Simulation summary

Si3C2Ge (Cm), +1.5% biaxial strain in the (001) plane, other dimensions held
functional: DFT-LDA
mean density of states in a window of roughly ±0.4 eV centred on EF: 0.139 states/eV per atom
strain energy per atom: 6.325 meV atom⁻¹
average in-plane stress (tensile positive): 5.059 GPa

Ni6Co3Mn5 (Cm, no. 8)
functional: r²SCAN
mean density of states in a window of roughly ±0.4 eV centred on EF: 1.038 states/eV per atom
spin polarization near EF: -14.84 %
max. atomic spin moment ms: 3.206 Bohr magnetons